r²SCAN+rVV10 gives LiMgTaO₃ (Imm2) a reflectance contrast between polarisations at 633 nm of 78 points.
r2SCAN predicts that RaNbO₃ (P6₃/mmc) has a reflectance contrast between polarisations at 633 nm of 6 points.
r2SCAN predicts that La₂LuTh₄N₇ (P1) has a reflectance contrast between polarisations at 633 nm of 13 points and an a* minus b* in the CIE L*a*b* colour space of 47.
r2SCAN predicts that Ba₂NbO₄ (I4/mmm) has a reflectance contrast between polarisations at 633 nm of 10 points, a ⟨ε_2^inter⟩ (λ = 800–2500 nm) of 3.0, a volume-normalized absorption cross-section of a small spherical particle in water, averaged over λ = 700–1350 nm of 24.8 μm² per μm³ and a volume-normalized absorption cross-section of a small spherical particle in water, averaged over λ = 400–700 nm of 2.8 μm² per μm³.
r2SCAN predicts that Si7C8P (F-43m) has a reflectance contrast between polarisations at 633 nm of 0 points, a ⟨ε_2^inter⟩ (λ = 800–2500 nm) of 0.5, a volume-normalized absorption cross-section of a small spherical particle in water, averaged over λ = 700–1350 nm of 25.9 μm² per μm³ and a volume-normalized absorption cross-section of a small spherical particle in water, averaged over λ = 400–700 nm of 6.3 μm² per μm³.
r2SCAN gives CaZr3N4 (Pm-3m) a reflectance contrast between polarisations at 633 nm of 0 points, a ⟨ε_2^inter⟩ (λ = 800–2500 nm) of 2.1, a volume-normalized absorption cross-section of a small spherical particle in water, averaged over λ = 700–1350 nm of 9.4 μm² per μm³ and a volume-normalized absorption cross-section of a small spherical particle in water, averaged over λ = 400–700 nm of 31.8 μm² per μm³.
r²SCAN+rVV10 gives Rb₁₁Ag₃O₅ (R3m) a reflectance contrast between polarisations at 633 nm of 11 points.
r2SCAN predicts that Mg₂GaTi₉N₁₂ (P3̄m1) has a reflectance contrast between polarisations at 633 nm of 0 points and an a* minus b* in the CIE L*a*b* colour space of 30.
r2SCAN gives Si₁₃C₁₄P (R3) a reflectance contrast between polarisations at 633 nm of 0 points, a ⟨ε_2^inter⟩ (λ = 800–2500 nm) of 0.3, a volume-normalized absorption cross-section of a small spherical particle in water, averaged over λ = 700–1350 nm of 18.4 μm² per μm³ and a volume-normalized absorption cross-section of a small spherical particle in water, averaged over λ = 400–700 nm of 2.0 μm² per μm³.
r2SCAN gives Ba₂SrC₆F₅ (P3m1) a reflectance contrast between polarisations at 633 nm of 71 points, a ⟨ε_2^inter⟩ (λ = 800–2500 nm) of 0.1, a volume-normalized absorption cross-section of a small spherical particle in water, averaged over λ = 700–1350 nm of 40.9 μm² per μm³ and a volume-normalized absorption cross-section of a small spherical particle in water, averaged over λ = 400–700 nm of 3.9 μm² per μm³.
r²SCAN+rVV10 gives BiHg₂TaO₃F₃ (Pc) a reflectance contrast between polarisations at 633 nm of 55 points.
r²SCAN+rVV10 predicts that Sr₂Ag₄Nb₃O₁₀ (Cmmm) has a reflectance contrast between polarisations at 633 nm of 20 points.